[transition-state theory on PBEsol with r2SCAN+rVV10's prefactor] single Bi adatom on the Cu(100) surface (remark: the same calculation in r2SCAN+rVV10 missed its lab check on barriers; the prefactor is assumed, and may be tenfold off): atomic exchange rate per path, adatom with surface atom, at 25 °C = 8.7e-06 s⁻¹, atomic exchange rate per path, adatom with surface atom, at 100 °C = 0.026 s⁻¹, atomic exchange rate per path, adatom with surface atom, at 250 °C = 240 s⁻¹, atomic exchange rate per path, adatom with surface atom, at 400 °C = 37000 s⁻¹
[transition-state theory on r2SCAN+rVV10 with RPBE's prefactor] single Ni adatom on the Fe(100) surface (remark: this method missed its lab check on barriers; the prefactor is assumed, and may be tenfold off): atomic exchange rate per path, adatom with surface atom, at 25 °C = 0.00044 s⁻¹, atomic exchange rate per path, adatom with surface atom, at 100 °C = 0.67 s⁻¹, atomic exchange rate per path, adatom with surface atom, at 250 °C = 2900 s⁻¹, atomic exchange rate per path, adatom with surface atom, at 400 °C = 290000 s⁻¹
[transition-state theory on r2SCAN+rVV10] a single Bi adatom on Al(110) (remark: this method missed its lab check on barriers; the prefactor is assumed, and may be tenfold off): atomic exchange rate per path, adatom with surface atom, at 25 °C = 0.53 s⁻¹, atomic exchange rate per path, adatom with surface atom, at 100 °C = 160 s⁻¹, atomic exchange rate per path, adatom with surface atom, at 250 °C = 100000 s⁻¹, atomic exchange rate per path, adatom with surface atom, at 400 °C = 3.7e+06 s⁻¹
[transition-state theory on RPBE with r2SCAN+rVV10's prefactor] single Ir adatom on the Ag(110) surface (remark: the same calculation in r2SCAN+rVV10 missed its lab check on barriers; the adatom is metastable, as it's lower once it enters or rearranges the surface; functionals disagree on its spin; the prefactor is assumed, and may be tenfold off): atomic exchange rate per path, adatom with surface atom, at 25 °C = 4.2e+09 s⁻¹, atomic exchange rate per path, adatom with surface atom, at 100 °C = 1.6e+10 s⁻¹, atomic exchange rate per path, adatom with surface atom, at 250 °C = 7.5e+10 s⁻¹
[transition-state theory on RPBE with PBEsol's prefactor] single Hf adatom on the Pd(100) surface (remark: the same calculation in r2SCAN+rVV10 missed its lab check on barriers; the program warned about an electronic state; the slab's magnetism may be an artefact; the prefactor is assumed, and may be tenfold off): atomic exchange rate per path, adatom with surface atom, at 25 °C = 1.2e+06 s⁻¹, atomic exchange rate per path, adatom with surface atom, at 100 °C = 2.3e+07 s⁻¹, atomic exchange rate per path, adatom with surface atom, at 250 °C = 6.2e+08 s⁻¹, atomic exchange rate per path, adatom with surface atom, at 400 °C = 3.9e+09 s⁻¹
[transition-state theory on RPBE with r2SCAN+rVV10's prefactor] one Ni adatom on strained Au(111) (εxx = εyy = +3%) (remark: not checked against measurements; functionals disagree on its spin; the prefactor is assumed, and may be tenfold off; only a scale, as the barrier is under 3 kT): atomic exchange rate per path, adatom with surface atom, at 250 °C = 4.5e+11 s⁻¹, atomic exchange rate per path, adatom with surface atom, at 400 °C = 7.3e+11 s⁻¹
[transition-state theory on PBEsol] adsorbed W monomer on a pseudomorphic Cu double layer on Ru(0001) (remark: not checked against measurements; the adatom is metastable, as it's lower once it enters or rearranges the surface; it's partly embedded in the top layer; functionals disagree on its spin; the added element's arrangement is assumed; the prefactor is assumed, and may be tenfold off; only a scale, as the barrier is under 3 kT): atomic exchange rate per path, adatom with surface atom, at 400 °C = 1.3e+12 s⁻¹
[transition-state theory on RPBE with r2SCAN+rVV10's prefactor] a single Si adatom on Ir(100) (remark: the same calculation in r2SCAN+rVV10 missed its lab check on barriers; the prefactor is assumed, and may be tenfold off): atomic exchange rate per path, adatom with surface atom, at 25 °C = 9.9e-06 s⁻¹, atomic exchange rate per path, adatom with surface atom, at 100 °C = 0.040 s⁻¹, atomic exchange rate per path, adatom with surface atom, at 250 °C = 510 s⁻¹, atomic exchange rate per path, adatom with surface atom, at 400 °C = 98000 s⁻¹
[transition-state theory on RPBE with PBEsol's prefactor] a single Cr adatom on Rh(110) (remark: the same calculation in r2SCAN+rVV10 missed its lab check on barriers; the prefactor is assumed, and may be tenfold off): atomic exchange rate per path, adatom with surface atom, at 25 °C = 2900 s⁻¹, atomic exchange rate per path, adatom with surface atom, at 100 °C = 160000 s⁻¹, atomic exchange rate per path, adatom with surface atom, at 250 °C = 1.5e+07 s⁻¹, atomic exchange rate per path, adatom with surface atom, at 400 °C = 1.9e+08 s⁻¹
[transition-state theory on RPBE with r2SCAN+rVV10's prefactor] single Pt adatom on the Mo(211) surface (remark: the same calculation in r2SCAN+rVV10 missed its lab check on barriers; the prefactor is assumed, and may be tenfold off): atomic exchange rate per path, adatom with surface atom, at 25 °C = 1.4e-11 s⁻¹, atomic exchange rate per path, adatom with surface atom, at 100 °C = 5.7e-07 s⁻¹, atomic exchange rate per path, adatom with surface atom, at 250 °C = 0.11 s⁻¹, atomic exchange rate per path, adatom with surface atom, at 400 °C = 88 s⁻¹